Formula & Case & Functional & Remark & Activation energy of the vacancy hop relative to Ru's own (barrier difference less binding) [eV] \\
\hline
Ta substituting for Ru in amorphous Ru$_{70}$Ta$_{30}$ & averaged over sites & r2SCAN meta-GGA & this method missed its lab check; a learned potential made the glass; only 1 site gave a value; sites were chosen for an easy hop of the host's atom & -0.42 \\
Bi on Ru's site in amorphous Ru50Ti50 & mean over sites & r2SCAN meta-GGA & this method missed its lab check; a learned potential made the glass; some hops end in hardly any well; only 2 sites gave a value; sites were chosen for an easy hop of the host's atom & -1.01 \\